DFT results

| Compound | Case | Functional | Remark | Length of the N atom's shortest bond, to N [Å] | Bader charge of the N atom [e] |
|---|---|---|---|---|---|
| interstitial N in an amorphous HfO2/amorphous SiO2 stack between TiN(001) electrodes with 1.7 extra O per nm² | in the electrode's outer plane at interface 2 (with the amorphous SiO2), 8.6×10¹³ per cm² | r²SCAN | one site in one model | 1.400 | -1.19 |